First-principles data

- low-density amorphous InGaZnO₄ (4.75 g/cm³), O atom (bonded to 1 In and 2 Zn; 3.03 Å from the defect) at an O vacancy holding one H (charge +1; as H on metal; the missing O was bonded to 2 In and 1 Zn; nearest metals In at 2.1 Å, Zn at 2.5 Å, In at 2.6 Å, Zn at 2.9 Å and Zn at 3.7 Å): HSE06 on r²SCAN geometries (remark: such values missed their lab check; a learned potential made the glass) C_Q(¹⁷O) 5.45 MHz